Calculated properties

Compound  Space group  Method  Remark  Incompressibility [GPa]
CsZn4Bi3  P4/mmm  PET-MAD-S 1.6 (machine-learned potential)  -  23
ScNbP2  R3m, No. 160  MACE-MPA-0 (machine-learned potential)  -  104
RhPt2Al2  P-3m1  SevenNet-l3i5 (machine-learned potential)  -  189
Pd3Pt3Cu2  Immm, No. 71  GGA-PBEsol  -  226
atokite (Pd3Sn)  -  r²SCAN  -  168
YCu3Si2  Cmmm, No. 65  PET-MAD-S 1.6 (machine-learned potential)  -  125
TiRuPtCu  Pmmm, No. 47  GGA-PBEsol  -  236
SrGe2Bi  P4/mmm, No. 123  GGA-PBEsol  -  52
TiNbZn2  P4/mmm, No. 123  GGA-PBEsol  -  142
RbNaCdSnCl6  R3  PET-MAD-S 1.6 (machine-learned potential)  -  27
La3CoSb  Pm-3m, No. 221  HSE  -  52
MgBePb2As4  I-4, No. 82  GGA-PBEsol  -  52
BaSrSe2O6  R-3, No. 148  HSE  -  46
LuGa3SiGe3O14  C2/m, No. 12  GGA-PBEsol  -  191
Rb2Li2ThO4  C2/m, No. 12  SevenNet-l3i5 (machine-learned potential)  -  49
YPdSi2  R-3m, No. 166  MACE-MPA-0 (machine-learned potential)  -  123
Ti3Mo3Si4  Amm2  PET-OMAD-S (machine-learned potential)  -  183
CaYCu2Ge2  P-3m1, No. 164  HSEsol  -  74
Cs2CaThSe4  P2/m, No. 10  PET-MAD-S 1.6+D3(BJ) (machine-learned potential)  -  34
Ag4LaY  F-43m, No. 216  GGA-PBEsol  -  81
Sr2CaAg  P4mm, No. 99  GGA-PBEsol  -  20
Ga3BN3As  P3m1, No. 156  MACE-MPA-0 (machine-learned potential)  -  119
Ca4Cu4SbAs3  I4mm, No. 107  SevenNet-l3i5 (machine-learned potential)  -  50
MgPbSeS  P1, No. 1  GGA-PBEsol  doubtful: it relaxed to a cell whose proportions differ from the given one's by over 8%  26